bcc-Mo(110)/rs-TiN(111)/bcc-Mo(110) with an N-terminated, 7-atomic-layer TiN film, bottom-up, matched 10:9:10 in-plane cells, ≤ 0.9% lattice strain, aligned close-packed directions / LAK + Landauer transport (remark: the same calculation in r2SCAN missed its lab check on sharp joins of pure metals; an idealized interface) / RA product: 2.46 fΩ m² / average probability of electron reflection: 73.1 % / area-normalized Landauer conductance: 0.2969 ×10¹⁵ S/m²
the fcc Cu(111) / 1 atomic plane of hcp Ti(0001) / fcc Cu(111) junction, listed from the bottom up, matched at 4:3:4 surface cells, strained by up to 0.4%, each crystal's close-packed rows turned from the last one's by 30° then 30°, the two leads twinned / LDA + Landauer transport (remark: the same calculation in r2SCAN missed its lab check on sharp joins of pure metals; an idealized interface; a layer is distorted or partly rebuilt; its magnetic state is unsure) / RA product: 0.953 fΩ m² / average probability of electron reflection: 51.6 % / area-normalized Landauer conductance: 0.5415 ×10¹⁵ S/m²
the bcc W(110) / 7 F atoms per nm² / fcc Cu(111) junction, listed from the bottom up, matched at 14:18 surface cells, strained by up to 1.3%, each crystal's close-packed rows turned from the last one's by 6° / PBEsol with spin–orbit coupling + Landauer transport (remark: the same calculation in r2SCAN missed its lab check on sharp joins of pure metals; an idealized interface; a lower structure may exist) / RA product: 2.24 fΩ m² / average probability that an electron coming from the lower W is reflected: 60.3 % / average reflection probability R for electrons incident from the upper Cu side: 73.3 % / area-normalized Landauer conductance: 0.2976 ×10¹⁵ S/m²
the Σ55 (9-52)[11-2] symmetric tilt grain boundary in fcc Al / LAK + Landauer transport (remark: the same calculation in r2SCAN missed its lab check) / RA product: 0.350 fΩ m² / average probability of electron reflection: 32.6 % / area-normalized Landauer conductance: 0.9308 ×10¹⁵ S/m²
CsCl-type NiAl bicrystal misoriented by 35.4° with Ni-for-Al substitution at its asymmetric Σ27 (1 -4 1)/(-11 -4 5) boundary, minimum-energy configuration among those tested, 3.83 antisite atoms/nm² / LAK + Landauer transport (remark: the same calculation in r2SCAN missed its lab check on pure metals' clean boundaries) / RA product: 0.901 fΩ m² / ⟨R⟩ for electrons impinging from the (1 -4 1) grain: 47.1 % / ⟨R⟩ for electrons impinging from the (-11 -4 5) grain: 48.4 % / area-normalized Landauer conductance: 0.5303 ×10¹⁵ S/m²
[1-210] symmetric tilt grain boundary with boundary plane (10-12) in hcp Re / PBEsol with spin–orbit coupling + Landauer transport (remark: the same calculation in r2SCAN missed its lab check) / RA product: 0.813 fΩ m² / average probability of electron reflection: 44.7 % / area-normalized Landauer conductance: 0.5496 ×10¹⁵ S/m²
Σ9 (110)/(-7-78)[1-10] asymmetric tilt grain boundary in bcc W / r2SCAN + Landauer transport (remark: this method missed its lab check; may not be converged) / RA product: 1.74 fΩ m² / ⟨R⟩ for electrons impinging from the (110) grain: 57.8 % / ⟨R⟩ for electrons impinging from the (-7-78) grain: 60.0 % / area-normalized Landauer conductance: 0.3384 ×10¹⁵ S/m²
asymmetric 38.8° grain boundary (-8 -11 10)/(16 -5 -2) (Σ95) in CsCl-type RuAl / LAK + Landauer transport (remark: the same calculation in r2SCAN missed its lab check on pure metals' clean boundaries; a form of nearly equal energy has another resistance) / RA product: 1.63 fΩ m² / ⟨R⟩ for electrons impinging from the (-8 -11 10) grain: 69.6 % / ⟨R⟩ for electrons impinging from the (16 -5 -2) grain: 67.8 % / area-normalized Landauer conductance: 0.4203 ×10¹⁵ S/m²
the asymmetric 44.4° grain boundary (1 -11 5)/(-1 -1 1) (Σ21) in fcc Rh / r2SCAN + Landauer transport (remark: this method missed its lab check) / RA product: 0.437 fΩ m² / ⟨R⟩ for electrons impinging from the (1 -11 5) grain: 51.6 % / ⟨R⟩ for electrons impinging from the (-1 -1 1) grain: 48.4 % / area-normalized Landauer conductance: 1.144 ×10¹⁵ S/m²
fcc Ir Σ5(310)[001] symmetric tilt grain boundary / PBEsol with spin–orbit coupling + Landauer transport (remark: the same calculation in r2SCAN missed its lab check) / RA product: 0.828 fΩ m² / average probability of electron reflection: 61.7 % / area-normalized Landauer conductance: 0.7458 ×10¹⁵ S/m²
the (10-11)[1-210] symmetric tilt grain boundary in hcp Ru / r2SCAN + Landauer transport (remark: this method missed its lab check) / RA product: 0.284 fΩ m² / average probability of electron reflection: 31.5 % / area-normalized Landauer conductance: 1.112 ×10¹⁵ S/m²
(22-41) twin boundary in WC-type WC / r2SCAN + Landauer transport (remark: this method missed its lab check on pure metals' clean boundaries) / RA product: 13.9 fΩ m² / average probability of electron reflection: 79.1 % / area-normalized Landauer conductance: 0.05691 ×10¹⁵ S/m²
the Σ55 (9-52)[11-2] symmetric tilt grain boundary in fcc Cu / r2SCAN + Landauer transport (remark: this method missed its lab check) / RA product: 0.110 fΩ m² / average probability of electron reflection: 11.2 % / area-normalized Landauer conductance: 1.021 ×10¹⁵ S/m²
fault with a displacement of approximately [0.28 -0.32 0.39] that started as the 1/2[1 -1 1] antiphase boundary on the (2 3 1) plane of CsCl-type IrAl / PBEsol + Landauer transport (remark: the same calculation in r2SCAN missed its lab check on pure metals' clean boundaries; it slid to another displacement vector as it relaxed) / RA product: 4.95 fΩ m² / average probability of electron reflection: 61.9 % / area-normalized Landauer conductance: 0.1250 ×10¹⁵ S/m²
F-decorated interface (11.3 F/nm²) between two (110)-oriented C11b MoSi2 crystals, stacking from bottom to top, close-packed rows parallel / PBEsol + Landauer transport (remark: the same calculation in r2SCAN missed its lab check on sharp joins of pure metals; an idealized interface; sensitive to the cell, as the crystal has few channels) / RA product: 409 fΩ m² / average probability of electron reflection: 98.0 % / area-normalized Landauer conductance: 0.002397 ×10¹⁵ S/m²
the Σ43 (335)[1-10] symmetric tilt grain boundary in fcc Au / PBEsol + Landauer transport (remark: the same calculation in r2SCAN missed its lab check; a lower structure may exist) / RA product: 0.216 fΩ m² / average probability of electron reflection: 15.6 % / area-normalized Landauer conductance: 0.7229 ×10¹⁵ S/m²
asymmetric 70° intergranular boundary (-1 -4 5 14)/(3 -2 -1 0) in Zn (hcp) / PBEsol + Landauer transport (remark: the same calculation in r2SCAN missed its lab check; a lower structure may exist; may depend on the cell's size) / RA product: 0.686 fΩ m² / ⟨R⟩ for electrons impinging from the (-1 -4 5 14) grain: 39.6 % / ⟨R⟩ for electrons impinging from the (3 -2 -1 0) grain: 32.4 % / area-normalized Landauer conductance: 0.5250 ×10¹⁵ S/m²
Σ3 (110) twist grain boundary in bcc Ta / r2SCAN + Landauer transport (remark: this method missed its lab check) / RA product: 0.514 fΩ m² / average probability of electron reflection: 46.8 % / area-normalized Landauer conductance: 0.9107 ×10¹⁵ S/m²
fcc Cu(001) / Si-terminated C11b MoSi2(001) junction, bottom-up sequence, lattice matching 8:5 (surface cells), largest strain 0.1%, in-plane rotation of close-packed rows 18° per successive crystal / PBEsol + Landauer transport (remark: the same calculation in r2SCAN missed its lab check on sharp joins of pure metals; an idealized interface; sensitive to the cell, as the crystal has few channels) / RA product: 35.0 fΩ m² / average probability that an electron coming from the lower Cu is reflected: 97.7 % / mean reflection probability, electrons incident from upper MoSi2: 81.6 % / area-normalized Landauer conductance: 0.02564 ×10¹⁵ S/m²
D022 Al3Nb(112) / 7 atomic planes of N-terminated rock-salt TiN(111) / D022 Al3Nb(112) junction, written from the bottom layer up, lattice-matched with 3:10:3 surface cells, strains up to 3.1%, close-packed rows misoriented by 28° at the lower interface and 28° at the upper, upper lead in the same crystal orientation as the lower / r2SCAN + Landauer transport (remark: this method missed its lab check on sharp joins of pure metals; an idealized interface; sensitive to the cell, as the crystal has few channels; a lower structure may exist) / RA product: 22.6 fΩ m² / average probability of electron reflection: 69.3 % / area-normalized Landauer conductance: 0.03069 ×10¹⁵ S/m²
Ru/a-TaN/Ru junction with an approximately 10 Å film of melt-quenched TaN between hcp Ru(0001) slabs, small samples, N = 3, lowest-energy one taken, film stack named from the bottom layer upward, close-packed directions parallel / LAK + Landauer transport (remark: the same calculation in r2SCAN missed its lab check on sharp joins of pure metals; a learned potential made the glass) / RA product: 5.33 fΩ m² / average probability of electron reflection: 90.1 % / area-normalized Landauer conductance: 0.1689 ×10¹⁵ S/m²
Ta-terminated rock-salt TaN(111) / bcc W(110) junction, bottom-up sequence, lattice matching 5:6 (surface cells), largest strain 1%, in-plane rotation of close-packed rows 19° per successive crystal / PBEsol with spin–orbit coupling + Landauer transport (remark: the same calculation in r2SCAN missed its lab check on sharp joins of pure metals; an idealized interface) / RA product: 1.90 fΩ m² / mean probability of reflection for electrons arriving from the underlying TaN: 77.9 % / average reflection probability R for electrons incident from the upper W side: 54.0 % / area-normalized Landauer conductance: 0.3479 ×10¹⁵ S/m²
[1-210] symmetric tilt grain boundary with boundary plane (10-11) in hcp Os / PBEsol + Landauer transport (remark: the same calculation in r2SCAN missed its lab check) / RA product: 0.350 fΩ m² / average probability of electron reflection: 32.0 % / area-normalized Landauer conductance: 0.9133 ×10¹⁵ S/m²
contact between (111)-oriented fcc Cu and (0001)-oriented hcp Ru with an interlayer of 6.8 F atoms per nm², bottom-up sequence, lattice matching 13:12 (surface cells), largest strain 1.4%, in-plane rotation of close-packed rows 16° per successive crystal / PBEsol + Landauer transport (remark: the same calculation in r2SCAN missed its lab check on sharp joins of pure metals; an idealized interface; a lower structure may exist) / RA product: 1.69 fΩ m² / average probability that an electron coming from the lower Cu is reflected: 62.9 % / average reflection probability R for electrons incident from the upper Ru side: 76.1 % / area-normalized Landauer conductance: 0.4109 ×10¹⁵ S/m²
Ag (fcc) GB Σ9 (111)/(-1-15) (asymmetric tilt about [1-10]) / PBEsol + Landauer transport (remark: the same calculation in r2SCAN missed its lab check) / RA product: 0.131 fΩ m² / ⟨R⟩ for electrons impinging from the (111) grain: 10.0 % / ⟨R⟩ for electrons impinging from the (-1-15) grain: 10.3 % / area-normalized Landauer conductance: 0.7758 ×10¹⁵ S/m²
Ir2Si-terminated MnP-type IrSi(101) / 7.3 F atoms per nm² / Ir2Si-terminated MnP-type IrSi(101) junction, bottom layer first, close-packed rows kept parallel, leads in twinned orientation / r2SCAN + Landauer transport (remark: this method missed its lab check on sharp joins of pure metals; an idealized interface; may not be converged; a lower structure may exist) / RA product: 9.14 fΩ m² / average probability of electron reflection: 69.2 % / area-normalized Landauer conductance: 0.07569 ×10¹⁵ S/m²
54° (-10 -3 -1)/(9 4 -3) asymmetric grain boundary in θ-CuAl2 / r2SCAN + Landauer transport (remark: this method missed its lab check on pure metals' clean boundaries; may not be converged) / RA product: 1.04 fΩ m² / ⟨R⟩ for electrons impinging from the (-10 -3 -1) grain: 49.2 % / ⟨R⟩ for electrons impinging from the (9 4 -3) grain: 49.4 % / area-normalized Landauer conductance: 0.4738 ×10¹⁵ S/m²
a fault with a vector of about [0 -0.15 0.33], which began as the W-rich antiphase boundary on (0 0 1) with displacement vector 1/3[0 0 1] in C11b WSi2 / PBEsol + Landauer transport (remark: the same calculation in r2SCAN missed its lab check on pure metals' clean boundaries; it slid to another displacement vector as it relaxed; sensitive to the cell, as the crystal has few channels) / RA product: 7.59 fΩ m² / average probability of electron reflection: 53.2 % / area-normalized Landauer conductance: 0.07018 ×10¹⁵ S/m²
the Au-rich antiphase boundary on (1 1 1) with displacement vector 1/2[1 0 0] in fluorite AuAl2 / r2SCAN + Landauer transport (remark: this method missed its lab check on pure metals' clean boundaries) / RA product: 0.954 fΩ m² / average probability of electron reflection: 41.9 % / area-normalized Landauer conductance: 0.4389 ×10¹⁵ S/m²
Mo-terminated A15 Mo3Al(001) / 8.2 F atoms per nm² / AlMo2-terminated A15 Mo3Al(001) junction, stacking from bottom to top, close-packed rows parallel / PBEsol + Landauer transport (remark: the same calculation in r2SCAN missed its lab check on sharp joins of pure metals; an idealized interface; a lower structure may exist) / RA product: 3.15 fΩ m² / average probability of electron reflection: 63.7 % / area-normalized Landauer conductance: 0.2019 ×10¹⁵ S/m²
hcp Ru(0001) / 7.2 Cl atoms per nm² / CsCl-type RuAl(110) junction, ordered bottom → top, 15:8 lateral supercell, strained ≤2%, close-packed directions in parallel / r2SCAN + Landauer transport (remark: this method missed its lab check on sharp joins of pure metals; an idealized interface; it has moments that may be an artifact; a lower structure may exist) / RA product: 2.70 fΩ m² / average probability that an electron coming from the lower Ru is reflected: 82.2 % / mean reflection probability, electrons incident from upper RuAl: 78.1 % / area-normalized Landauer conductance: 0.2969 ×10¹⁵ S/m²
Σ21 (4-21)[11-2] symmetric tilt grain boundary in CsCl-type RhAl / LAK + Landauer transport (remark: the same calculation in r2SCAN missed its lab check on pure metals' clean boundaries) / RA product: 4.21 fΩ m² / average probability of electron reflection: 63.8 % / area-normalized Landauer conductance: 0.1516 ×10¹⁵ S/m²